{"compound": "anatase TiO2", "space_group": "I41/amd", "system": "-1% biaxial strain in the (100) plane", "method": "GFN1-xTB (tight binding)", "energy relative to the unstrained cell [meV/atom]": 0.784, "mean in-plane stress, positive in tension [GPa]": -1.247}
{"compound": "In5GaAl2O12", "space_group": "P1", "system": "+2% biaxial strain in the (100) plane", "method": "r²SCAN", "energy relative to the unstrained cell [meV/atom]": 7.099, "mean in-plane stress, positive in tension [GPa]": 4.805}
{"compound": "Zr₂MoAu", "space_group": "#225", "system": "+3% biaxial strain in the (001) plane, other dimensions held", "method": "EAM (force field)", "energy relative to the unstrained cell [meV/atom]": 33.66, "mean in-plane stress, positive in tension [GPa]": 8.361}
{"compound": "Al5As2Sb3", "space_group": "I-4m2", "system": "-2% biaxial strain in the (001) plane", "method": "GGA-PBEsol", "energy relative to the unstrained cell [meV/atom]": 6.258, "mean in-plane stress, positive in tension [GPa]": -1.900}
{"compound": "SrCO₃", "space_group": "#160", "system": "-2.25% biaxial strain in the (11-20) plane, other dimensions held", "method": "MS0", "energy relative to the unstrained cell [meV/atom]": 6.976, "mean in-plane stress, positive in tension [GPa]": -3.393}
{"compound": "Ca₄ZnO₅", "space_group": "#79", "system": "+1.8% shear strain between [001] and [110]", "method": "vdW-DF-cx", "energy relative to the unstrained cell [meV/atom]": 0.962, "shear stress [GPa]": 1.323}
{"compound": "Mg₄SnSe₂Te₃", "space_group": "#160", "system": "+1% biaxial strain in the (0001) plane", "method": "r²SCAN", "energy relative to the unstrained cell [meV/atom]": 1.575, "mean in-plane stress, positive in tension [GPa]": 0.988}
{"compound": "HgZn₄SSe₄", "space_group": "#160", "system": "+0.5% biaxial strain in the (10-10) plane", "method": "Stillinger-Weber (force field)", "energy relative to the unstrained cell [meV/atom]": 0.384, "mean in-plane stress, positive in tension [GPa]": 0.529}
{"compound": "BN", "space_group": "#42", "system": "+4.5% shear strain between [001] and [100]", "method": "GFN1-xTB (tight binding)", "energy relative to the unstrained cell [meV/atom]": 17.53, "shear stress [GPa]": 13.44}
{"compound": "VFeF₆", "space_group": "#148", "system": "-1% biaxial strain in the (0001) plane", "method": "MACE-MPA-0 (machine-learned potential)", "energy relative to the unstrained cell [meV/atom]": 0.490, "mean in-plane stress, positive in tension [GPa]": -0.617}
{"compound": "stannite Cu₂HgSnSe₄", "space_group": "#121", "system": "+4.5% shear strain between [001] and [110]", "method": "r²SCAN", "energy relative to the unstrained cell [meV/atom]": 4.617, "shear stress [GPa]": 1.340}
{"compound": "ZnO₂", "space_group": "#205", "system": "+1% biaxial strain in the (001) plane", "method": "PET-OMat-S (machine-learned potential)", "energy relative to the unstrained cell [meV/atom]": 1.211, "mean in-plane stress, positive in tension [GPa]": 1.859}
{"compound": "skutterudite IrSb₃", "system": "-2.4% biaxial strain in the (111) plane", "method": "GGA-PBEsol", "energy relative to the unstrained cell [meV/atom]": 18.81, "mean in-plane stress, positive in tension [GPa]": -5.180}
{"compound": "KAuSe2", "space_group": "P4/mbm", "system": "-3% biaxial strain in the (100) plane", "method": "GGA-PBEsol", "energy relative to the unstrained cell [meV/atom]": 9.925, "mean in-plane stress, positive in tension [GPa]": -2.001}
{"compound": "ordered Mg₀.₂₅Zn₀.₇₅O", "space_group": "#215", "system": "-3% uniaxial strain along [001]", "method": "MACE-MPA-0 (machine-learned potential)", "energy relative to the unstrained cell [meV/atom]": 1.984, "uniaxial stress, positive in tension [GPa]": -1.579}
{"compound": "ordered Mg₀.₇₅Zn₀.₂₅O", "space_group": "#123", "system": "-4.5% uniaxial strain along [100]", "method": "rigid-ion Morse (force field)", "energy relative to the unstrained cell [meV/atom]": 17.36, "uniaxial stress, positive in tension [GPa]": -13.54}